DFT results

Task: estimate the hybrid DFT (HSE06) result for monoclinic ZrO2, space group P21/c, doped with gadolinium (12.5% of cation sites) and containing 3.12% compensating oxygen vacancies (fully relaxed, single Zr28Gd4O62 SQS) (remark: not checked against measurements).
Answer: minimum pseudocubic lattice parameter 5.199 angstrom, b_pc (a_pc ≤ b_pc ≤ c_pc) 5.232 angstrom and largest pseudocubic lattice parameter 5.353 angstrom

Q: What does hybrid DFT (HSE06) give for monoclinic HfO2, space group P21/c, doped with neodymium (18.8% of cation sites) and containing 4.69% compensating oxygen vacancies (fully relaxed, single Hf26Nd6O61 SQS) (remark: not checked against measurements)?
A: The minimum pseudocubic lattice parameter is 5.222 angstrom, the b_pc (a_pc ≤ b_pc ≤ c_pc) is 5.250 angstrom and the largest pseudocubic lattice parameter is 5.353 angstrom.